Simulation summary

formula & theory & remark & result \\
\hline
the reaction Mo(CH2CHCH2)Cp(CO)2* + O* → Mo(CH2CHCH)Cp(CO)2* + OH* on Mo(110) & harmonic transition-state theory on rev-vdW-DF2 & this method missed its lab check on barriers & lg(k$_{f}$/s⁻¹) at 200 °C, site-normalised, unit coverages -3.8; lg(k$_{f}$/s⁻¹) at 300 °C, site-normalised, unit coverages -0.8; lg(k$_{f}$/s⁻¹) at 400 °C, site-normalised, unit coverages 1.2; common logarithm of the rate constant of the back reaction in s⁻¹ per site, at 300 °C and unit coverages -1.1 \\
RuH$_{2}$(PF$_{3}$)$_{3}$* dissociation to RuH(PF$_{3}$)$_{3}$* + H* at the (0001) surface of ruthenium & harmonic transition-state theory on rev-vdW-DF2 & this method missed its lab check on barriers & log10 k$_{fwd}$ (s⁻¹) at 200 °C 11.6; log10 k$_{fwd}$ (s⁻¹) at 300 °C 11.8; log10 k$_{fwd}$ (s⁻¹) at 400 °C 12.0; common logarithm of the rate constant of the back reaction in s⁻¹ per site, at 300 °C and unit coverages 10.2 \\